ωB97X-D3(BJ) predicts that gaseous Ti(NHMe)4⁻ (doublet, anion of: tetrakis(methylamido)titanium) has a Ti-N distance (center to ligand) of 1.996 Å, a smallest N-Ti-N angle of 106 degrees and a largest N-Ti-N angle of 117 degrees. B3LYP-D4/C-PCM gives the second transition state in the aqueous cleavage of the Ti-N bond of Ti(OH)3-NH2 (a cluster model of the oxidised surface of a nitride of Ti) by F⁻ (3 further explicit waters, etchant at 1 mol/L, a path on which the metal first binds the new group; at this point: Ti-N breaks) a Ti-N distance (bond to the leaving group) of 3.026 Å and a magnitude of the imaginary frequency of 134 cm-1. B3LYP-D4/C-PCM gives the intermediate in the aqueous cleavage of the Ti-N bond of Ti(OH)3-NH2 (a cluster model of the oxidised surface of a nitride of Ti) by F⁻ (3 further explicit waters, etchant at 1 mol/L, a path on which the metal first binds the new group; at this point: with the bond whole and a new group other than water on the metal) a Ti-N distance (bond to the leaving group) of 2.232 Å, a Ti-F distance (new bond) of 1.920 Å and an angle between the new bond and the bond to the leaving group of 161 degrees. B3LYP-D4/C-PCM gives TiF$_{3}$–NH$_{2}$ in an aqueous environment (before any attack on the bond shown by the dash) a Ti-N distance (bond to the leaving group) of 1.842 Å. PBE0-D3(BJ) gives gaseous Ti(hmds)(OMe)3 (hmds: bis(trimethylsilyl)amido) a Ti-N distance (centre to ligand) of 1.912 Å, a shortest Ti-O distance (centre to ligand) of 1.780 Å, a longest Ti-O distance (centre to ligand) of 1.804 Å, an intrinsic atomic orbital charge on the central Ti of 1.47 e and a Bader charge on the central Ti of 2.28 e. ωB97X-D3(BJ) gives gaseous Ti(NMe2)2 (name: bis(dimethylamido)titanium) a Ti-N distance (center to ligand) of 1.904 Å and a N-Ti-N angle of 129 degrees. B3LYP-D4/C-PCM gives the second transition state in the aqueous cleavage of the Ti-N bond of Ti(OH)3-NHTi(OH)3 (a cluster model of the oxidised surface of a nitride of Ti) by H2PO4⁻ (3 further explicit waters, etchant at 1 mol/L, a path on which the metal first binds the new group; at this point: Ti-N breaks) a Ti-N distance (bond to the leaving group) of 3.326 Å and a magnitude of the imaginary frequency of 37 cm-1.